Simulation summary

Within PBE, NiAs-type PtSn (P63/mmc) is found to have a crystallographic density D_x of 12.47 g cm⁻³, an energy above the convex hull of competing phases of -91 meV per atom, an E_coh of 4.92 eV per atom and a density of states at the Fermi level of 0.38 per eV per atom. Measurements on it find a density of 13.18 g/cm³ (niggliite, nickeline group).
ordered Sr0.5Ca0.5Br2 (P2/m) was studied in HSE06, where its calculated energy band gap equals 5.55 eV.
Li4BaMgTe4 (P2/m) was studied in HSEsol, where its calculated minimum direct band gap equals 2.41 eV and its crystallographic density D_x equals 4.31 g cm⁻³.
manganese(III) fluoride (MnF3) (Fmmm) was studied in r²SCAN+U, where its magnetic moment per atom equals 0.00 μ_B/atom.